First-principles data

| Formula | Space group | Case | Theory | Remark | Defect formation energy [eV] |
|---|---|---|---|---|---|
| tetragonal GaPd2Mn | P4/mmm, no. 123 | neutral palladium on the gallium site (PdGa), 32-atom supercell, referenced to the pure elements | GGA-PBEsol | - | 0.40 |
| Nb5C2 | P-1 | neutral Nb vacancy (site 2 of 3), 28-atom cell, C-rich | r2SCAN+D3(BJ) | doubtful: it includes the strain energy of another functional's geometry | 3.60 |
| monoclinic Pt2SnS2Se4 | Cm, no. 8 | neutral selenium vacancy defect (VSe) (site 1 of 4), 36-atom supercell, referenced to the pure elements | HSE06+D3(BJ) | doubtful: it includes the strain energy of another functional's geometry | 2.35 |
| monoclinic Al3In2P2Sb3 | Cm, no. 8 | neutral indium vacancy defect (VIn) (next to 4 P), 30-atom supercell, referenced to the pure elements | r2SCAN+rVV10 | doubtful: it includes the strain energy of another functional's geometry | 4.13 |
| rhombohedral ordered Ge0.0625Si0.9375 | R3, no. 146 | neutral silicon vacancy defect (VSi) (site 6 of 7), in the silicon-rich limit, using a cell of 32 atoms | HSE06 | doubtful: it includes the strain energy of another functional's geometry | 2.56 |
| tetragonal Ga3Co2Mn | P4/mmm, no. 123 | neutral cobalt on the manganese site (CoMn), 24-atom supercell, referenced to the pure elements | SevenNet-0 (machine-learned potential) | doubtful: it relaxed to a cell whose proportions differ from the given one's by over 8% | -0.12 |
| SnGe5 | P3m1 | neutral Sn-on-Ge antisite (site 5 of 10), 48-atom cell, Sn-rich | LDA | doubtful: it includes the strain energy of another functional's geometry | 0.06 |
| orthorhombic Ni3Pt3Fe2 | F222, no. 22 | neutral nickel on the platinum site (NiPt) (next to 4 Fe, 4 Ni and 4 Pt), 32-atom supercell, referenced to the pure elements | HSE06 | doubtful: it includes the strain energy of another functional's geometry | 0.37 |
| monoclinic Al6AsSb5 | Cm, no. 8 | neutral antimony vacancy defect (VSb) (site 3 of 5), 48-atom supercell, referenced to the pure elements | r²SCAN | - | 3.97 |
| rhombohedral AgNa4I5 | R-3m, no. 166 | neutral sodium vacancy defect (VNa) (site 2 of 2), 30-atom supercell, referenced to the pure elements | PET-OMat-S (machine-learned potential) | - | 2.39 |
| trigonal SnGeSSe3 | P3m1, no. 156 | neutral selenium vacancy defect (VSe) (site 1 of 6), 36-atom supercell, referenced to the pure elements | LDA | doubtful: it includes the strain energy of another functional's geometry | 1.29 |
| MnCoPd6 | P4/mmm | neutral Pd vacancy (next to 4 Mn and 8 Pd), 32-atom cell, from the pure elements | GGA-PBEsol | - | 1.74 |
| PbFCl-type ZrOS | - | neutral oxygen vacancy defect (VO), 24-atom supercell, referenced to the pure elements | HSE06 | doubtful: it includes the strain energy of another functional's geometry | 4.64 |
| monoclinic ordered Sn0.4375Si0.5625 | Cm, no. 8 | neutral silicon vacancy defect (VSi) (site 4 of 9), in the silicon-rich limit, using a cell of 48 atoms | PET-OMat-S (machine-learned potential) | doubtful: a label or description may not fit the structure that was computed | -0.83 |
| tetragonal AuPdZr4 | P4/mmm, no. 123 | neutral palladium vacancy defect (VPd), 24-atom supercell, referenced to the pure elements | HSE06 | doubtful: it includes the strain energy of another functional's geometry | 2.55 |
| trigonal Zn8MoTa3 | P3m1, no. 156 | neutral zinc vacancy defect (VZn) (site 4 of 4), 36-atom supercell, referenced to the pure elements | GGA-PBEsol | - | 1.86 |
| tetragonal Cu3Zr5 | P4/mmm, no. 123 | neutral hydrogen at an interstitial site (H_i), in the copper-rich limit, using a cell of 32 atoms | GGA-PBEsol | doubtful: the cells may differ in a second way, such as a distortion that only some of them made, so their differences needn't come from the stated change | -0.79 |
| La2Ag3Zn4In | P-4m2 | neutral La-on-Ag antisite (4-fold site), 30-atom cell, from the pure elements | MACE-MPA-0 (machine-learned potential) | - | 0.71 |
| tetragonal AlInSc2N4 | P4/mmm, no. 123 | neutral indium vacancy defect (VIn), 32-atom supercell, referenced to the pure elements | SevenNet-l3i5 (machine-learned potential) | - | 2.42 |
| rhombohedral IrKS2 | R-3m, no. 166 | neutral iridium vacancy defect (VIr), 28-atom supercell, referenced to the pure elements | LDA | doubtful: it includes the strain energy of another functional's geometry | 2.73 |
| tetragonal Ag2SrBa2 | P4/mbm, no. 127 | neutral strontium on the silver site (SrAg), 30-atom supercell, referenced to the pure elements | MACE-MPA-0 (machine-learned potential) | - | 1.53 |
| tetragonal SnHg2GeAs4 | I-4, no. 82 | neutral mercury on the arsenic site (HgAs), 32-atom supercell, referenced to the pure elements | r²SCAN | - | 1.04 |
| Nb5Ge3 | P63/mcm | neutral Nb vacancy (8-fold site), 32-atom cell, Ge-rich | r²SCAN | - | 0.73 |
| rhombohedral WNb3 | R-3m, no. 166 | neutral niobium vacancy defect (VNb), in the niobium-rich limit, using a cell of 32 atoms | HSE06 | doubtful: it includes the strain energy of another functional's geometry | 3.26 |
| tetragonal Al8NiY2 | P4/mmm, no. 123 | neutral aluminum vacancy defect (VAl) (site 3 of 3), 33-atom supercell, referenced to the pure elements | HSE06 | doubtful: it includes the strain energy of another functional's geometry | 1.60 |
| trigonal Al2WTa5C4 | P-3m1, no. 164 | neutral carbon on the aluminum site (CAl), 48-atom supercell, referenced to the pure elements | PET-OMAD-S (machine-learned potential) | - | 4.45 |
| tetragonal AlZnIr2Mn2Ti2 | P-4m2, no. 115 | neutral titanium vacancy defect (VTi) (site 2 of 2), 32-atom supercell, referenced to the pure elements | SevenNet-l3i5 (machine-learned potential) | - | 2.83 |
| AlH3 | Cmcm | neutral H vacancy (site 2 of 4), 72-atom cell, Al-rich | GGA-PBEsol | - | 1.30 |
| Hf4Nb2TiC7 | Imm2 | neutral Hf vacancy (site 1 of 4), 28-atom cell, from the pure elements | SG4 | doubtful: it includes the strain energy of another functional's geometry | 8.48 |
| orthorhombic BiRh2La5 | Fmmm, no. 69 | neutral bismuth self-interstitial (Bi_i), 32-atom supercell, referenced to the pure elements | HSE06 | doubtful: it includes the strain energy of another functional's geometry | -1.01 |
| monoclinic La6CO5 | C2/m, no. 12 | neutral oxygen self-interstitial (O_i), 36-atom supercell, referenced to the pure elements | SevenNet-0 (machine-learned potential) | - | -4.37 |
| orthorhombic In2Ag4Au5 | Pbam, no. 55 | neutral gold on the indium site (AuIn), 44-atom supercell, referenced to the pure elements | HSE06 | doubtful: it includes the strain energy of another functional's geometry | 0.29 |